GeSeTe (space group C2/m), 2D sheet, 2L by r²SCAN+D3(BJ) -> vacuum work function 4.7 eV
SrCo4Ge6, film, in (001) orientation,, thickness: approx. 8 Å, indexing: ordered cell, substitution: Sn for outermost Ge by PBEsol -> vacuum work function 4.6 eV
Mn3Ni (space group I4/mmm), (100) facet, film thickness 3.5 Å by PBEsol -> vacuum work function 3.8 eV
AuAg2S2 (space group I4/mmm), (101) surface, 3.6 Å film by r²SCAN+SOC -> vacuum work function 5.9 eV
LaIrAl2 (space group R3m), (11-20) facet, film thickness 6.5 Å by vdW-DF -> vacuum work function 3.3 eV
HfRhAs (space group Pnma), (001) facet, film thickness 11.3 Å by HSE12s -> vacuum work function 4.0 eV
V2Ru (space group Cmcm), (001) surface, 10.5 Å film by MS1 -> vacuum work function 4.7 eV
CaCuAl, (100) film, about 14 Å thick (on the ordered crystal's own axes) by LDA -> vacuum work function 3.6 eV
Sc3RhIn3Sn2 (space group P-62m), (10-10) facet, film thickness 19.0 Å by HISS -> vacuum work function 4.0 eV
VCr (space group Imma), (010) facet, film thickness 8.1 Å by rMGGAC -> vacuum work function 4.8 eV
AuCu3-type UIr3, (111) facet, film thickness 9.2 Å by r2SCAN -> vacuum work function 4.2 eV
MgYPd2 (space group P4/mmm), (110) facet, film thickness 4.8 Å by HSE06 -> vacuum work function 3.3 eV
PtB (platinum monoboride), film, in (11-20) orientation,, ≈9 Å thick, Pt → Ag substitution at the outermost Pt sites by r2SCAN -> vacuum work function 3.9 eV
Mg4ZrAg5 (space group P4/mmm), (110) facet, film thickness 4.5 Å by r²SCAN+SOC -> vacuum work function 3.7 eV
Sc6Zn5Sn (space group Cmmm), (010) facet, film thickness 7.1 Å by r²SCAN+rVV10 -> vacuum work function 3.9 eV
Ti3Mo2Pt (space group Cmmm), (010) surface, 19.9 Å film by PBEsol -> vacuum work function 4.4 eV
Zr2W2C3 (space group R-3m), (11-20) facet, film thickness 6.3 Å by PBEsol -> vacuum work function 3.5 eV
Pt3Ag2 (space group I4/mmm), (110) facet, film thickness 5.9 Å by PBEsol -> vacuum work function 5.2 eV
ZrTaC2 (space group P4/nmm), (100) facet, film thickness 8.0 Å by r2SCAN -> vacuum work function 3.4 eV
FeRhPd (space group P4/nmm), (100) facet, film thickness 6.7 Å by TM -> vacuum work function 4.4 eV
Ir4Rh (space group I4/m), (110) facet, film thickness 8.5 Å by HSE06 -> vacuum work function 5.2 eV
YAl (space group Pm-3m), (110) surface, 7.6 Å film by r2SCAN -> vacuum work function 3.7 eV
Ag2CuAl (space group P4mm), (110) facet, film thickness 8.5 Å by PBEsol -> vacuum work function 4.5 eV
Mg3RhCu2, film, in (110) orientation,, ≈9 Å thick, Mg → Zn substitution at the outermost Mg sites by HSE06 -> vacuum work function 4.3 eV